Calculated properties

amorphous SiO2 with 4.1 OH per nm², Nb atom (in F3Nb; bonded to 3 F, and to 3 O of the surface) of the adsorbed product of the step O-H* + O-NbF4* → (O)2NbF3* + HF (earlier: NbF5 monomer binds at O-H and loses F as HF), coverage 0.69 per nm² by r2SCAN ΔSCF on r2SCAN+rVV10 geometries (remark: not checked against measurements; one small patch, and a learned potential made the glass; the surface is metastable, as it has a lower form; the product may have lower forms; less sure, as electrons probably drifted into a level that the hole pulls down; less sure for a transition metal in a compound) -> XPS chemical shift of Nb 3d5/2 vs. Nb bonded to 5 F in NbF5(g) -2.31 eV, Nb 3d5/2 final-state shift (screening part only) vs. Nb bonded to 5 F in NbF5(g) -1.56 eV
monoclinic HfO2 in P21/c, Si on Hf's site next to W on Hf's site, charge -1, spin 1/2, about C1 symmetry, nucleus: W with 7 O at 2.04 to 2.18 Å, part of the defect and with the most spin by PBEsol on HSE06 geometries (remark: transition-metal guests' couplings missed their lab check; may be spin-contaminated; much of the isotropic part may be the PAW potential's error; the PAW potential made test molecules' isotropic parts too large; the orbital term is left out, and may be large; the isotropic part lacks core polarization) -> isotropic component of the ¹⁸³W hyperfine interaction -218 MHz